Calculated properties

DFT-r2SCAN predicts that W in place of Al at the RuAl(110) / 3C-SiC(111) (Si-terminated) coincidence interface (one solute atom per 1.64 nm², with SiC strained 0.8% and -1.3% to fit a 13:20 surface-cell match at 16.1° rotation) (remark: not checked against measurements; an idealized interface, with no sites tried inside the SiC; the host has moments that may be an artifact) has a ΔE_seg for the lowest-energy segregation site, bulk RuAl substitutional reference (negative = attractive) of 0.15 eV.
DFT-r2SCAN predicts that substitutional Al on Ru sites at the RuAl(110)/O-terminated α-quartz SiO2(0001) coincidence interface (in place of the most compressed Ru, antisite density 1 per 1.26 nm², commensurate at 10:6 surface cells, rotated through 0°, SiO2 lattice strained by 1.1% and -1%) (remark: not checked against measurements; an idealized interface, with no sites tried inside the SiO2; the partner has distorted; the host has moments that may be an artifact; the interface was relaxed in a higher electronic state) has a ΔE_seg from a substitutional site in bulk RuAl (negative = attractive) of -0.32 eV.
DFT-r2SCAN gives Ge substituting for Al at the Σ3 (111)[1-10] symmetric tilt grain boundary in RuAl with the CsCl structure (substitutional at the most open Al site, one solute per 0.62 nm²) (remark: not checked against measurements) a ΔE_seg from a substitutional site in bulk RuAl (negative = attractive) of 0.48 eV.